First-principles data

LiGa4Al12As16 [I-43m] | r²SCAN | computed band gap: 0.0 eV
CuIn3Se5 [P21] | HSE06 | computed band gap: 1.1 eV; vs measured: CuIn3Se5 (phase not stated): band gap = 1.21 eV (ordered vacancy compound, depends on preparation)
Br6Cs2InTl [P21/c] | HSE06 | computed band gap: 2.6 eV
C3La2N6 [R-3c] | HSE06 | computed band gap: 4.9 eV
CaHf2MgN4 [R-3m] | HSE06 | computed band gap: 1.8 eV
calcite-type AlBO3 [R-3c] | HSE06 | computed band gap: 7.9 eV
Be2Cu3Ga3Te8 [P-4] | HSE06 | computed band gap: 1.6 eV
AlLa2O6Rh [P21/c] | r²SCAN | computed band gap: 2.0 eV
WSi7Se8S7F [P1] | HSE06 | computed band gap: 2.0 eV
sodium plumbite (Na2PbO2) [Cmcm] | HSEsol | computed band gap: 2.3 eV
GaInLi2Se6Si2Te2 [P1] | HSE06 | computed band gap: 2.8 eV
Cu3SiTe4 [I-42m] | HSEsol | computed band gap: 0.0 eV
Cl2Cs2PdRb2Te2 [Cmmm] | DD-r2SCANH with spin-orbit coupling | computed band gap: 1.6 eV
Ca5Ta4O15 [P-3c1] | HSE06 | computed band gap: 4.9 eV
O5Sb2Si [Cmc21] | r²SCAN | computed band gap: 3.6 eV
GeS [Pmc21] | DD-r2SCANH with spin-orbit coupling | computed band gap: 1.1 eV; vs measured: GeS (Pnma): band gap = 1.8 eV (300 K)
Sr2Si3O8 [P21/c] | HSE06 | computed band gap: 6.2 eV
AcAsS [Pnma] | HSE06 | computed band gap: 0.0 eV
beryllium monoxide (BeO) [P63/mmc] | r2SCAN+rVV10 | computed band gap: 6.8 eV; vs measured: BeO (P63mc): band gap = 10.5 eV (300 K, average over anisotropy)
Ga16CON14 [P-4m2] | r2SCANh | computed band gap: 2.2 eV
CO2Sc3 [Fddd] | r²SCAN | computed band gap: 0.0 eV
O5SiW [I4/m] | HSE06 | computed band gap: 3.5 eV
O15Ti6W [P21/m] | HSE06 | computed band gap: 2.7 eV
MgRu3Os3Al2Si7 [P-1] | HSE06 | computed band gap: 0.9 eV